First-principles data

| Formula | Case | Method | Remark | Result |
|---|---|---|---|---|
| unsupported (101) thin film of I41/amd anatase TiO2 with a thickness of 6 metal-atom layers | 2×1 cell, bare, 2 In on Ti sites and 1 O vacancy per 39 Å² cell, dopants in the middle layers | r²SCAN+rVV10 | not checked against measurements | mean change on doping in the bond vectors of cation layer 1, counted from the surface, mean of both faces 0.02 angstrom; mean change on doping in the bond vectors of cation layer 2, counted from the surface, mean of both faces 0.07 angstrom; mean change on doping in the bond vectors of cation layer 3, counted from the surface, mean of both faces 0.29 angstrom |
| a free-standing (111) film of 6 cation layers cut from monoclinic (P21/c) HfO2 | bare, doped with 2 N for O and 1 O vacancy per 49 Å² cell, dopants in the second cation layer | r²SCAN+rVV10 | not checked against measurements; includes a lasting rearrangement of the host; includes a move of the O vacancy to the surface | average bond-vector distortion on doping, cation layer 1 counted from the dopant side 0.67 angstrom; average bond-vector distortion on doping, cation layer 2 counted from the dopant side 0.24 angstrom; average bond-vector distortion on doping, cation layer 3 counted from the dopant side 0.06 angstrom; average bond-vector distortion on doping, cation layer 4 counted from the dopant side 0.02 angstrom; average bond-vector distortion on doping, cation layer 5 counted from the dopant side 0.01 angstrom; average bond-vector distortion on doping, cation layer 6 counted from the dopant side 0.01 angstrom |
| 6-cation-layer rutile (P42/mnm) SnO2(110) slab in vacuum | 2×1, bare film, 2 substitutional N on O sites and 1 O vacancy in each 43 Å² cell, dopants in the surface-most cation layer | r²SCAN+rVV10 | not checked against measurements | average bond-vector distortion on doping, cation layer 1 counted from the dopant side 0.41 angstrom; average bond-vector distortion on doping, cation layer 2 counted from the dopant side 0.06 angstrom; average bond-vector distortion on doping, cation layer 3 counted from the dopant side 0.03 angstrom; average bond-vector distortion on doping, cation layer 4 counted from the dopant side 0.01 angstrom; average bond-vector distortion on doping, cation layer 5 counted from the dopant side 0.01 angstrom; average bond-vector distortion on doping, cation layer 6 counted from the dopant side 0.01 angstrom |
| free-standing Hf0.5Zr0.5O2 slab (parent phase: monoclinic P21/c, orientation: (-111), cation layers: 6) | layer-ordered Hf/Zr, no adsorbates, 2 Gd on Hf sites with 1 O vacancy per 44 Å² cell, dopants in the middle layers | r²SCAN+rVV10 | not checked against measurements | mean change on doping in the bond vectors of cation layer 1, counted from the surface, mean of both faces 0.09 angstrom; mean change on doping in the bond vectors of cation layer 2, counted from the surface, mean of both faces 0.14 angstrom; mean change on doping in the bond vectors of cation layer 3, counted from the surface, mean of both faces 0.28 angstrom |
| 7-cation-layer α-Al2O3(0001) slab (corundum, R-3c) in vacuum | indexed on a 4.8 × 4.8 × 13.0 Å cell, 2×2 cell, bare, doped with 2 N for O and 1 O vacancy per 78 Å² cell, dopants in the outermost cation layer | r²SCAN+rVV10 | not checked against measurements | average bond-vector distortion on doping, cation layer 1 counted from the dopant side 0.28 angstrom; average bond-vector distortion on doping, cation layer 2 counted from the dopant side 0.16 angstrom; average bond-vector distortion on doping, cation layer 3 counted from the dopant side 0.04 angstrom; average bond-vector distortion on doping, cation layer 4 counted from the dopant side 0.01 angstrom; average bond-vector distortion on doping, cation layer 5 counted from the dopant side 0.00 angstrom; average bond-vector distortion on doping, cation layer 6 counted from the dopant side 0.00 angstrom |
| a free-standing (101) film of 6 cation layers cut from anatase (I41/amd) TiO2 | 2×1 cell, bare, doped with 2 Gd for Ti and 1 O vacancy per 39 Å² cell, dopants in the middle layers | r²SCAN+rVV10 | not checked against measurements | mean change on doping in the bond vectors of cation layer 1, counted from the surface, mean of both faces 0.05 angstrom; mean change on doping in the bond vectors of cation layer 2, counted from the surface, mean of both faces 0.19 angstrom; mean change on doping in the bond vectors of cation layer 3, counted from the surface, mean of both faces 0.53 angstrom |
| free-standing (010) slab of polar orthorhombic (Pca21) HfO2 with 6 cation layers | polar axis c, 2×1 cell, bare, doped with 2 Gd for Hf and 1 O vacancy per 53 Å² cell, dopants in the second cation layer at the face with the higher vacuum level before doping | r²SCAN+rVV10 | not checked against measurements | mean bond-vector displacement upon doping in cation plane 1, counted from the undoped film's higher-vacuum-level face 1.03 angstrom; mean bond-vector displacement upon doping in cation plane 2, counted from the undoped film's higher-vacuum-level face 0.86 angstrom; mean bond-vector displacement upon doping in cation plane 3, counted from the undoped film's higher-vacuum-level face 0.36 angstrom; mean bond-vector displacement upon doping in cation plane 4, counted from the undoped film's higher-vacuum-level face 0.12 angstrom; mean bond-vector displacement upon doping in cation plane 5, counted from the undoped film's higher-vacuum-level face 0.07 angstrom; mean bond-vector displacement upon doping in cation plane 6, counted from the undoped film's higher-vacuum-level face 0.04 angstrom |
| free-standing (001) slab of polar orthorhombic (Pca21) HfO2 with 6 cation layers | 1×2 slab, polar direction c, coverage of 2 OH⁻ (positive face) and 2 H⁺ (negative face) per 52 Å² cell, 1 substitutional Zr per cell on the Hf sublattice in the positive face's first cation plane | r²SCAN+rVV10 | not checked against measurements | average bond-vector change from doping in cation layer 1, counting from the positively polarized face 0.03 angstrom; average bond-vector change from doping in cation layer 2, counting from the positively polarized face 0.02 angstrom; average bond-vector change from doping in cation layer 3, counting from the positively polarized face 0.01 angstrom; average bond-vector change from doping in cation layer 4, counting from the positively polarized face 0.00 angstrom; average bond-vector change from doping in cation layer 5, counting from the positively polarized face 0.00 angstrom; average bond-vector change from doping in cation layer 6, counting from the positively polarized face 0.00 angstrom |
| free-standing (100) slab of polar orthorhombic (Pca21) HfO2 with 6 cation layers | c-polar, 1×2 surface cell (51 Å²), clean faces, 1 Al_Hf + 1 F_O, both at the second cation layer | r²SCAN+rVV10 | not checked against measurements; includes a lasting rearrangement of the host | average bond-vector distortion on doping, cation layer 1 counted from the dopant side 0.60 angstrom; average bond-vector distortion on doping, cation layer 2 counted from the dopant side 0.31 angstrom; average bond-vector distortion on doping, cation layer 3 counted from the dopant side 0.08 angstrom; average bond-vector distortion on doping, cation layer 4 counted from the dopant side 0.03 angstrom; average bond-vector distortion on doping, cation layer 5 counted from the dopant side 0.02 angstrom; average bond-vector distortion on doping, cation layer 6 counted from the dopant side 0.01 angstrom |
| t-ZrO2 (101) slab in vacuum (P42/nmc, 6 cation layers) | indexed with a = 3.6 Å, b = 3.6 Å, c = 5.2 Å, clean slab, 1 Zr replaced by Be in the middle layers, with 1 O vacancy, per 45 Å² cell | r²SCAN+rVV10 | not checked against measurements; the doped film is only metastable | mean change on doping in the bond vectors of cation layer 1, counted from the surface, mean of both faces 0.17 angstrom; mean change on doping in the bond vectors of cation layer 2, counted from the surface, mean of both faces 0.19 angstrom; mean change on doping in the bond vectors of cation layer 3, counted from the surface, mean of both faces 0.37 angstrom |
| t-ZrO2 (101) slab in vacuum (P42/nmc, 6 cation layers) | indexed on a 3.6 × 3.6 × 5.2 Å cell, with 2 H2O taken up on each face, doped with 2 N for O and 1 O vacancy per 45 Å² cell, dopants in the second cation layer | r²SCAN+rVV10 | not checked against measurements; includes a lasting rearrangement of the host | average bond-vector distortion on doping, cation layer 1 counted from the dopant side 0.86 angstrom; average bond-vector distortion on doping, cation layer 2 counted from the dopant side 0.43 angstrom; average bond-vector distortion on doping, cation layer 3 counted from the dopant side 0.10 angstrom; average bond-vector distortion on doping, cation layer 4 counted from the dopant side 0.03 angstrom; average bond-vector distortion on doping, cation layer 5 counted from the dopant side 0.01 angstrom; average bond-vector distortion on doping, cation layer 6 counted from the dopant side 0.00 angstrom |
| free-standing ZrO2 slab (parent phase: monoclinic P21/c, orientation: (-111), cation layers: 6) | with 2 H2O taken up on each face, doped with 1 Ti for Zr per 44 Å² cell, dopants in the second cation layer | r²SCAN+rVV10 | not checked against measurements | average bond-vector distortion on doping, cation layer 1 counted from the dopant side 0.04 angstrom; average bond-vector distortion on doping, cation layer 2 counted from the dopant side 0.08 angstrom; average bond-vector distortion on doping, cation layer 3 counted from the dopant side 0.03 angstrom; average bond-vector distortion on doping, cation layer 4 counted from the dopant side 0.01 angstrom; average bond-vector distortion on doping, cation layer 5 counted from the dopant side 0.01 angstrom; average bond-vector distortion on doping, cation layer 6 counted from the dopant side 0.00 angstrom |
| free-standing ZrO2 slab (parent phase: monoclinic P21/c, orientation: (111), cation layers: 6) | bare film, 1 Zr replaced by La with 1 H at interstitial sites per 49 Å², dopants in the first cation layer | r²SCAN+rVV10 | not checked against measurements | average bond-vector distortion on doping, cation layer 1 counted from the dopant side 0.27 angstrom; average bond-vector distortion on doping, cation layer 2 counted from the dopant side 0.09 angstrom; average bond-vector distortion on doping, cation layer 3 counted from the dopant side 0.03 angstrom; average bond-vector distortion on doping, cation layer 4 counted from the dopant side 0.01 angstrom; average bond-vector distortion on doping, cation layer 5 counted from the dopant side 0.00 angstrom; average bond-vector distortion on doping, cation layer 6 counted from the dopant side 0.00 angstrom |
| free-standing ZrO2 slab (parent phase: monoclinic P21/c, orientation: (-111), cation layers: 6) | 2 H2O per face per 44 Å² cell, 2 Gd_Zr and 1 O vacancy, dopants in the central layers | r²SCAN+rVV10 | not checked against measurements | mean change on doping in the bond vectors of cation layer 1, counted from the surface, mean of both faces 0.07 angstrom; mean change on doping in the bond vectors of cation layer 2, counted from the surface, mean of both faces 0.12 angstrom; mean change on doping in the bond vectors of cation layer 3, counted from the surface, mean of both faces 0.28 angstrom |
| a free-standing (101) film of 6 cation layers cut from tetragonal (P42/nmc) HfO2 | indexed on a 3.6 × 3.6 × 5.2 Å cell, 1×2 cell, bare, doped with 1 Si for Hf per 89 Å² cell, dopants in the outermost cation layer | r²SCAN+rVV10 | not checked against measurements; the doped film is only metastable | average bond-vector distortion on doping, cation layer 1 counted from the dopant side 0.36 angstrom; average bond-vector distortion on doping, cation layer 2 counted from the dopant side 0.24 angstrom; average bond-vector distortion on doping, cation layer 3 counted from the dopant side 0.19 angstrom; average bond-vector distortion on doping, cation layer 4 counted from the dopant side 0.16 angstrom; average bond-vector distortion on doping, cation layer 5 counted from the dopant side 0.15 angstrom; average bond-vector distortion on doping, cation layer 6 counted from the dopant side 0.15 angstrom |
| free-standing Hf0.5Zr0.5O2 slab (parent phase: monoclinic P21/c, orientation: (-111), cation layers: 6) | Hf and Zr in alternate planes, bare, doped with 1 La for Hf and 1 F for O per 44 Å² cell, dopants in the middle layers | r²SCAN+rVV10 | not checked against measurements | mean change on doping in the bond vectors of cation layer 1, counted from the surface, mean of both faces 0.01 angstrom; mean change on doping in the bond vectors of cation layer 2, counted from the surface, mean of both faces 0.06 angstrom; mean change on doping in the bond vectors of cation layer 3, counted from the surface, mean of both faces 0.17 angstrom |
| a free-standing (-111) film of 6 cation layers cut from monoclinic (P21/c) HfO2 | bare, doped with 1 Be for Hf and 1 O vacancy per 44 Å² cell, dopants in the second cation layer | r²SCAN+rVV10 | not checked against measurements; includes a move of the O vacancy to the surface | average bond-vector distortion on doping, cation layer 1 counted from the dopant side 0.90 angstrom; average bond-vector distortion on doping, cation layer 2 counted from the dopant side 0.52 angstrom; average bond-vector distortion on doping, cation layer 3 counted from the dopant side 0.13 angstrom; average bond-vector distortion on doping, cation layer 4 counted from the dopant side 0.05 angstrom; average bond-vector distortion on doping, cation layer 5 counted from the dopant side 0.02 angstrom; average bond-vector distortion on doping, cation layer 6 counted from the dopant side 0.01 angstrom |
| a free-standing (-111) film of 6 cation layers cut from monoclinic (P21/c) HfO2 | with 2 H2O taken up on each face, doped with 1 Ti for Hf per 44 Å² cell, dopants in the second cation layer | r²SCAN+rVV10 | not checked against measurements | average bond-vector distortion on doping, cation layer 1 counted from the dopant side 0.03 angstrom; average bond-vector distortion on doping, cation layer 2 counted from the dopant side 0.07 angstrom; average bond-vector distortion on doping, cation layer 3 counted from the dopant side 0.02 angstrom; average bond-vector distortion on doping, cation layer 4 counted from the dopant side 0.01 angstrom; average bond-vector distortion on doping, cation layer 5 counted from the dopant side 0.00 angstrom; average bond-vector distortion on doping, cation layer 6 counted from the dopant side 0.00 angstrom |
| t-Hf0.5Zr0.5O2 (101) slab in vacuum (P42/nmc, 6 cation layers) | indexed on a 3.6 × 3.6 × 5.2 Å cell, Hf and Zr in alternate planes, with 2 H2O taken up on each face, doped with 1 Ti for Hf per 45 Å² cell, dopants in the outermost cation layer at the face with the higher vacuum level before doping | r²SCAN+rVV10 | not checked against measurements; sensitive to the arrangement of H | mean bond-vector displacement upon doping in cation plane 1, counted from the undoped film's higher-vacuum-level face 0.13 angstrom; mean bond-vector displacement upon doping in cation plane 2, counted from the undoped film's higher-vacuum-level face 0.08 angstrom; mean bond-vector displacement upon doping in cation plane 3, counted from the undoped film's higher-vacuum-level face 0.03 angstrom; mean bond-vector displacement upon doping in cation plane 4, counted from the undoped film's higher-vacuum-level face 0.01 angstrom; mean bond-vector displacement upon doping in cation plane 5, counted from the undoped film's higher-vacuum-level face 0.01 angstrom; mean bond-vector displacement upon doping in cation plane 6, counted from the undoped film's higher-vacuum-level face 0.01 angstrom |